Simulation summary

HSE06 on r²SCAN geometries run on amorphous Ga-Zn mixed oxide with a molar Ga-to-Zn ratio of 2:1, O atom (bonded to 2 Ga and 1 Zn; 2.73 Å from the defect) at an O vacancy holding one H (charge -1; as H on metal; the missing O was bonded to 2 Ga and 1 Zn; nearest metals Ga at 1.8 Å, Ga at 1.9 Å, Ga at 3.1 Å, Ga at 3.1 Å and Zn at 3.3 Å) (remark: such values missed their lab check; a learned potential made the glass; metals trap two of the electrons) finished: C_Q(¹⁷O) = 4.67 MHz
r2SCAN meta-GGA run on amorphous Ga₂O₃, O atom (bonded to 3 Ga; 3.99 Å from the defect) at an O vacancy holding one H (charge -1; as H on metal; the missing O was bonded to 3 Ga; nearest metals Ga at 1.6 Å, Ga at 1.9 Å, Ga at 2.1 Å, Ga at 3.2 Å and Ga at 3.4 Å) (remark: such values missed their lab check; a learned potential made the glass; metals trap two of the electrons) finished: C_Q(¹⁷O) = 4.33 MHz, asymmetry parameter of the nuclear quadrupole interaction = 0.27
LAK on r²SCAN geometries run on amorphous In-Ga mixed oxide with a molar In-to-Ga ratio of 1:5, O atom (bonded to 2 Ga at 1.77 to 1.79 Å), pristine structure from quench run 6 (remark: such values missed their lab check; a learned potential made the glass) finished: C_Q(¹⁷O) = -4.15 MHz
LAK on r²SCAN geometries run on amorphous In-Ga mixed oxide with a molar In-to-Ga ratio of 2:1, O atom (bonded to 4 In; 3.26 Å from the defect) at interstitial H (charge -1; as H on metal; nearest metals In at 1.8 Å, In at 1.9 Å, In at 2.9 Å, In at 3.0 Å and Ga at 3.7 Å) (remark: such values missed their lab check; a learned potential made the glass; usually not the lowest form at this charge) finished: C_Q(¹⁷O) = 3.11 MHz
r2SCAN meta-GGA run on amorphous In-Ga-Zn oxide (In:Ga:Zn = 1:3:6), O atom (bonded to 1 In, 1 Ga and 1 Zn; 4.00 Å from the defect) at an O vacancy holding two H (charge 0; as two H on metals; the missing O was bonded to 1 Ga and 3 Zn; nearest metals Ga at 1.6 Å, Zn at 2.1 Å, Zn at 2.2 Å, Zn at 2.7 Å and Zn at 3.4 Å) (remark: such values missed their lab check; a learned potential made the glass) finished: C_Q(¹⁷O) = 4.02 MHz, asymmetry parameter of the nuclear quadrupole interaction = 0.02
HSE06 on r²SCAN geometries run on amorphous In-Ga-Zn oxide (In:Ga:Zn = 4:1:1), O atom (bonded to 4 In; 3.80 Å from the defect) at interstitial H (charge +1; as a hydroxyl; nearest metals In at 2.7 Å, Zn at 2.7 Å, Zn at 2.8 Å, In at 2.8 Å and In at 2.9 Å) (remark: such values missed their lab check; a learned potential made the glass) finished: C_Q(¹⁷O) = -2.80 MHz
LAK on r²SCAN geometries run on amorphous In-Zn mixed oxide with a molar In-to-Zn ratio of 5:1, O atom (bonded to 3 In and 1 Zn; 3.69 Å from the defect) at an O vacancy (charge 0; the missing O was bonded to 3 In; nearest metals In at 1.5 Å, In at 1.9 Å, In at 2.7 Å, In at 2.8 Å and Zn at 2.9 Å) (remark: such values missed their lab check; a learned potential made the glass; the sign means little, as η is near 1) finished: C_Q(¹⁷O) = 2.04 MHz
HSE06 on r²SCAN geometries run on amorphous In-Ga-Zn oxide (In:Ga:Zn = 1:4:1), O atom (bonded to 3 Ga; 3.57 Å from the defect) at interstitial H (charge -1; as H on metal; nearest metals Ga at 1.7 Å, Zn at 1.8 Å, Ga at 2.8 Å, Ga at 3.0 Å and Ga at 3.1 Å) (remark: such values missed their lab check; a learned potential made the glass; usually not the lowest form at this charge) finished: C_Q(¹⁷O) = 5.84 MHz
LAK on r²SCAN geometries run on amorphous In-Ga-Zn-O (In:Ga:Zn = 2:1:2), O atom (bonded to 3 In and 1 Zn at 2.03 to 2.40 Å), pristine structure from quench run 7 (remark: such values missed their lab check; a learned potential made the glass) finished: C_Q(¹⁷O) = 4.36 MHz
LAK on r²SCAN geometries run on amorphous In-Ga oxide (In:Ga = 1:2), O atom (bonded to 1 In and 3 Ga; 3.88 Å from the defect) at an O vacancy (charge +2; the missing O was bonded to 2 In and 2 Ga; nearest metals In at 2.0 Å, Ga at 2.3 Å, Ga at 2.4 Å, In at 2.5 Å and In at 3.5 Å) (remark: such values missed their lab check; a learned potential made the glass) finished: C_Q(¹⁷O) = 2.84 MHz
LAK on r²SCAN geometries run on amorphous In-Ga-Zn-O (In:Ga:Zn = 2:1:1), O atom (bonded to 2 In, 1 Ga and 1 Zn; to 1 In, 1 Ga and 1 Zn without the defect; 2.86 Å from the defect) at an O vacancy with one H 2.6 Å away (charge -1; as H on metal; the missing O was bonded to 1 In, 1 Ga and 2 Zn; the metals nearest to the vacant site are Ga at 1.6 Å, In at 1.7 Å, Zn at 2.2 Å, Zn at 2.3 Å and Zn at 3.6 Å) (remark: such values missed their lab check; a learned potential made the glass; metals trap two of the electrons, and in HSE06 such forms are almost never as stable as charge +1) finished: C_Q(¹⁷O) = 3.28 MHz
r2SCAN meta-GGA run on amorphous In-Zn oxide (In:Zn = 2:1), O atom (bonded to 3 In and 1 Zn; 3.86 Å from the defect) at an O vacancy (charge +2; the missing O was bonded to 2 In and 2 Zn; nearest metals Zn at 2.0 Å, In at 2.2 Å, Zn at 2.3 Å, In at 2.4 Å and In at 3.6 Å) (remark: such values missed their lab check; a learned potential made the glass; includes a lasting rearrangement of the glass) finished: C_Q(¹⁷O) = -3.28 MHz, asymmetry parameter of the nuclear quadrupole interaction = 0.18
LAK on r²SCAN geometries run on amorphous In-Ga-Zn-O (In:Ga:Zn = 3:2:1), O atom (neighbours Ga at 1.93 Å (which has 4 O), In at 2.04 Å (4 O), In at 2.20 Å (5 O), In at 2.50 Å (5 O); 2.03 Å from the defect) at an O vacancy (charge +2; the missing O was bonded to 1 In, 1 Ga and 1 Zn; nearest metals Ga at 2.1 Å, Zn at 2.1 Å, In at 2.2 Å, Ga at 3.1 Å and Ga at 3.3 Å) (remark: such values missed their lab check; a learned potential made the glass) finished: C_Q(¹⁷O) = 2.35 MHz, asymmetry parameter of the nuclear quadrupole interaction = 0.45
HSE06 on r²SCAN geometries run on amorphous In-Ga-Zn-O (In:Ga:Zn = 1:2:1), O atom (bonded to 2 Ga and 1 Zn; 3.33 Å from the defect) at interstitial H (charge -1; as H on metal; nearest metals In at 1.7 Å, Ga at 1.8 Å, Ga at 2.5 Å, Zn at 3.1 Å and Ga at 3.4 Å) (remark: such values missed their lab check; a learned potential made the glass; usually not the lowest form at this charge; includes a lasting rearrangement of the glass) finished: C_Q(¹⁷O) = 5.93 MHz
HSE06 on r²SCAN geometries run on amorphous Ga-Zn mixed oxide with a molar Ga-to-Zn ratio of 1:5, O atom (bonded to 1 Ga and 2 Zn; to 2 Ga and 2 Zn without the defect; 3.96 Å from the defect) at interstitial H (charge +1; as a hydroxyl; nearest metals Zn at 2.4 Å, Ga at 2.5 Å, Zn at 2.6 Å, Zn at 2.6 Å and Zn at 2.8 Å) (remark: such values missed their lab check; a learned potential made the glass; includes a lasting rearrangement of the glass) finished: C_Q(¹⁷O) = -2.36 MHz
LAK on r²SCAN geometries run on amorphous In-Ga-Zn oxide (In:Ga:Zn = 1:1:4), O atom (bonded to 1 In and 3 Zn; 2.96 Å from the defect) at an O vacancy (charge 0; the missing O was bonded to 4 Zn; nearest metals Zn at 1.6 Å, Zn at 1.9 Å, Zn at 1.9 Å, Zn at 3.0 Å and In at 3.6 Å) (remark: such values missed their lab check; a learned potential made the glass) finished: C_Q(¹⁷O) = 1.65 MHz